{"formula": "HfTaSe4", "case": "sheet, +3% biaxial strain in its plane", "xc": "PET-OMat-S (machine-learned potential)", "strain-induced change in total energy [meV per atom]": 16.48, "mean normal membrane stress (tension positive) [N/m]": 2.176}
{"formula": "Bi2Se2Te", "case": "2D sheet, +0.75% equibiaxial in-plane strain", "xc": "PBE+D3(BJ)", "strain-induced change in total energy [meV per atom]": 0.867, "mean normal membrane stress (tension positive) [N/m]": 0.592}
{"formula": "CdGe2SiTe5", "sg": "P3m1, no. 156", "case": "ε_biax = -0.8% in the (0001) plane", "xc": "rev-vdW-DF2", "remark": "doubtful", "strain-induced change in total energy [meV per atom]": 0.162}
{"formula": "FeSTe", "sg": "Pmn2_1, no. 31", "case": "sheared by +2.25% between the [001] and [100] axes", "xc": "PET-OMat-S+D3(BJ) (machine-learned potential)", "strain-induced change in total energy [meV per atom]": 1.578, "shear stress σ_s [GPa]": 1.435}
{"formula": "AsGa3Sb2", "sg": "I-4m2, no. 119", "case": "ε_biax = +4.5% in the (001) plane", "xc": "DFT (LDA)", "strain-induced change in total energy [meV per atom]": 27.38, "mean in-plane stress σ_∥ (positive = tensile) [GPa]": 3.660}
{"formula": "C2SiSn", "sg": "P6_3mc, no. 186", "case": "uniaxial [11-20] strain of +1.5%", "xc": "SevenNet-l3i5 (machine-learned potential)", "strain-induced change in total energy [meV per atom]": 2.083, "σ (uniaxial, tension positive) [GPa]": 3.352}
{"formula": "O4SiSn", "sg": "C2, no. 5", "case": "ε_biax = -3% in the (001) plane", "xc": "DFT-PBE", "strain-induced change in total energy [meV per atom]": 5.929, "mean in-plane stress σ_∥ (positive = tensile) [GPa]": -1.451}
{"formula": "high-temperature clinoenstatite (MgO3Si)", "case": "uniaxial [100] strain of -0.5%", "xc": "DFT-PBE", "strain-induced change in total energy [meV per atom]": 0.134, "σ (uniaxial, tension positive) [GPa]": -0.646}
{"formula": "In2S3", "sg": "R-3m, no. 166", "case": "ε_biax = -1.5% in the (0001) plane", "xc": "PET-OMat-S+D3(BJ) (machine-learned potential)", "strain-induced change in total energy [meV per atom]": 4.449, "mean in-plane stress σ_∥ (positive = tensile) [GPa]": -2.177}
{"formula": "18H-SiC", "sg": "P3m1", "case": "-2% biaxial strain in the (11-20) plane", "xc": "Tersoff (force field)", "strain-induced change in total energy [meV per atom]": 15.16, "mean in-plane stress σ_∥ (positive = tensile) [GPa]": -12.47}
{"formula": "CaO3Sr2", "sg": "P-3m1, no. 164", "case": "ε_biax = -2.4% in the (0001) plane", "xc": "revPBE+D3", "strain-induced change in total energy [meV per atom]": 11.39, "mean in-plane stress σ_∥ (positive = tensile) [GPa]": -4.871}
{"formula": "CdS4Zn3", "sg": "Pm, no. 6", "case": "ε_biax = -1.6% in the (100) plane", "xc": "DFT-PBEsol", "strain-induced change in total energy [meV per atom]": 4.880, "mean in-plane stress σ_∥ (positive = tensile) [GPa]": -2.236}
{"formula": "ZrTiNb2N4", "sg": "C2/m", "case": "+2% uniaxial strain along [100], other dimensions held", "xc": "MACE-MPA-0 (machine-learned potential)", "strain-induced change in total energy [meV per atom]": 5.182, "σ (uniaxial, tension positive) [GPa]": 7.537}
{"formula": "AuCoMoTi", "sg": "P4mm, no. 99", "case": "+1.6% biaxial strain parallel to (001), zero out-of-plane strain", "xc": "PET-OMAD-S (machine-learned potential)", "strain-induced change in total energy [meV per atom]": 10.02, "mean in-plane stress σ_∥ (positive = tensile) [GPa]": 6.733}
{"formula": "BaPbTiSnO6", "sg": "F-43m", "case": "-2.4% uniaxial strain along [001]", "xc": "DFT (LDA)", "strain-induced change in total energy [meV per atom]": 6.718, "σ (uniaxial, tension positive) [GPa]": -7.027}
{"formula": "O3RuSr", "sg": "I4/mcm, no. 140", "case": "under uniaxial strain of +3% in the [110] direction, other dimensions fixed", "xc": "PET-OMat-S (machine-learned potential)", "strain-induced change in total energy [meV per atom]": 8.472, "σ (uniaxial, tension positive) [GPa]": 6.863}
{"formula": "Cd6SeSTe4", "sg": "P3", "case": "+1.2% uniaxial strain along [1-100]", "xc": "PET-OMAD-S (machine-learned potential)", "strain-induced change in total energy [meV per atom]": 0.556, "σ (uniaxial, tension positive) [GPa]": 0.467}
{"formula": "KNa2Cl3", "sg": "Immm", "case": "+2% uniaxial strain along [100]", "xc": "DFT (LDA)", "strain-induced change in total energy [meV per atom]": 0.903, "σ (uniaxial, tension positive) [GPa]": 0.628}
{"formula": "Mg2ZnO3", "sg": "I4/mmm", "case": "-0.75% biaxial strain in the (001) plane", "xc": "DFT (LDA)", "strain-induced change in total energy [meV per atom]": 1.071, "mean in-plane stress σ_∥ (positive = tensile) [GPa]": -2.501}
{"formula": "BiMn2SbYb", "sg": "P3m1, no. 156", "case": "uniaxial [0001] strain of -0.8%", "xc": "MACE-MPA-0 (machine-learned potential)", "strain-induced change in total energy [meV per atom]": 0.213, "σ (uniaxial, tension positive) [GPa]": -0.323}
{"formula": "cubic AsGa", "case": "uniaxial [110] strain of +1.6%", "xc": "PBE+D3(BJ)", "strain-induced change in total energy [meV per atom]": 1.933, "σ (uniaxial, tension positive) [GPa]": 1.662}
{"formula": "wurtzite CdS", "sg": "P6_3mc, no. 186", "case": "uniaxial [0001] strain of -1.2%", "xc": "PBE+D3", "strain-induced change in total energy [meV per atom]": 0.812, "σ (uniaxial, tension positive) [GPa]": -0.725}
{"formula": "HfO2", "sg": "P42/nmc", "case": "+0.8% uniaxial strain along [100]", "xc": "DFT-r2SCAN", "strain-induced change in total energy [meV per atom]": 0.523, "σ (uniaxial, tension positive) [GPa]": 1.890}
{"formula": "Al3InN4", "sg": "Cm, no. 8", "case": "under uniaxial strain of +1% in the [001] direction, other dimensions fixed", "xc": "PET-OMAD-S (machine-learned potential)", "strain-induced change in total energy [meV per atom]": 1.124, "σ (uniaxial, tension positive) [GPa]": 3.033}